Computed values

When Fe-site Pt in Cr6MnFe (P4/mmm, no. 123) (1 in every 4 substituted) is calculated with PBEsol (remark: doubtful), the density of states within about 0.4 eV of the Fermi level is 1.160 states/eV per atom, the spin polarisation near the Fermi level is 23.32 %, the net spin moment of the cell is 9.16 μB and the largest spin moment on one atom is 1.337 μB.
When LaAg4Sn (F-43m, no. 216) is calculated with HSE06, the density of states within about 0.4 eV of the Fermi level is 0.418 states/eV per atom.
When Ga-site Cd in Mg2Rh5GaB2 (P4/mbm, no. 127) (1 in every 4 substituted) is calculated with r2SCAN+D3(BJ)-ATM, the density of states within about 0.4 eV of the Fermi level is 0.284 states/eV per atom.
We ran HSE06 on Sb substituting for Ta in Ta2AlC MAX phase (P63/mmc) (1 in 16) and found that its density of states within about 0.4 eV of the Fermi level is 0.283 states/eV per atom.
When Zr2TaWC4 (P2/m) is calculated with rev-vdW-DF2, the density of states within about 0.4 eV of the Fermi level is 0.304 states/eV per atom.
When Ca substituting for Eu in EuBi2O4Br (P4/mmm) (1 in 4) is calculated with HSE06 (remark: doubtful: the run may have ended in a false, metastable or unconverged electronic or spin state), the density of states within about 0.4 eV of the Fermi level is 0.180 states/eV per atom, the spin polarisation near the Fermi level is 32.25 %, the net spin moment of the cell is 17.17 μB and the largest spin moment on one atom is 5.981 μB.
We ran HSE12s on Ga-site Al (site 3 of 3) in LaGa3 (C2/m, no. 12) (1 in every 24 substituted) and found that its density of states within about 0.4 eV of the Fermi level is 0.210 states/eV per atom.
We ran r2SCAN+rVV10 on MnPd3PtZn3 (Pmmm, no. 47) and found that its density of states within about 0.4 eV of the Fermi level is 0.237 states/eV per atom, its spin polarisation near the Fermi level is -15.14 %, its largest spin moment on one atom is 4.194 μB and its energy of mixing from MnPd4Zn3 and MnPt4Zn3 in the Pmmm structure is -13.81 meV/atom.
When Pd-site Ca in TaPd (P4/nmm, no. 129) (1 in every 16 substituted) is calculated with SG4, the density of states within about 0.4 eV of the Fermi level is 0.727 states/eV per atom.
We ran PBEsol on La-site Zr in LaPtBN (P4/nmm, no. 129) (1 in every 8 substituted) and found that its density of states within about 0.4 eV of the Fermi level is 0.311 states/eV per atom.
When a neutral W vacancy defect (site 1 of 3) in W3MoC2 (P2/m, no. 10) (periodic cell with 36 atoms) is calculated with mBEEF, the density of states within about 0.4 eV of the Fermi level is 0.483 states/eV per atom.
We ran OFR2 on Ga substituting for Al in Ti2AlN (P63/mmc) (1 in 8) and found that its density of states within about 0.4 eV of the Fermi level is 0.440 states/eV per atom.
When Ta4AlSi (P4/mcc, no. 124) is calculated with r2SCAN+rVV10, the density of states within about 0.4 eV of the Fermi level is 0.549 states/eV per atom.
When a neutral Zn vacancy defect (site 1 of 2) in MgAgZn2 (I-4m2, no. 119) (periodic cell with 32 atoms) is calculated with PBEsol (remark: doubtful), the density of states within about 0.4 eV of the Fermi level is 0.270 states/eV per atom.
We ran PBEsol on ScCrO4 (Cmcm) and found that its density of states within about 0.4 eV of the Fermi level is 0.393 states/eV per atom, its spin polarisation near the Fermi level is 95.71 % and its largest spin moment on one atom is 0.750 μB.
We ran r²SCAN on TiCu2 (P6/mmm) and found that its density of states within about 0.4 eV of the Fermi level is 0.658 states/eV per atom.
When Ca2MgZn4Ge3 (P-4m2) is calculated with BEEF-vdW, the density of states within about 0.4 eV of the Fermi level is 0.215 states/eV per atom.
When Sr6Ga9Al14Zn (C222, no. 21) is calculated with r2SCAN+D3(BJ)-ATM, the density of states within about 0.4 eV of the Fermi level is 0.224 states/eV per atom.
We ran PBEsol on a neutral Mg-on-Ba antisite defect in BaMg2Ag4Zn (R-3m, no. 166) (periodic cell with 32 atoms) and found that its density of states within about 0.4 eV of the Fermi level is 0.402 states/eV per atom.
When MoNiAs (P-62m, no. 189) is calculated with HSE06, the density of states within about 0.4 eV of the Fermi level is 0.511 states/eV per atom.
When a neutral Ta-on-Mo antisite defect (next to 6 Se) in Ta2Mo2Se5Te3 (P3m1, no. 156) (periodic cell with 36 atoms) is calculated with mBEEF, the density of states within about 0.4 eV of the Fermi level is 0.368 states/eV per atom, the spin polarisation near the Fermi level is -2.20 % and the largest spin moment on one atom is 0.512 μB.
When Ir-site Co (8-fold site) in Ir2PtNiAl4 (P4mm, no. 99) (1 in every 8 substituted) is calculated with HSE06, the density of states within about 0.4 eV of the Fermi level is 0.190 states/eV per atom.
When a neutral Cu vacancy defect (4-fold site) in CaCuO2 (Cmmm, no. 65) (periodic cell with 32 atoms) is calculated with r2SCAN+D4, the density of states within about 0.4 eV of the Fermi level is 0.269 states/eV per atom.
When YAuIn (P31m, no. 157) is calculated with TASK, the density of states within about 0.4 eV of the Fermi level is 0.345 states/eV per atom.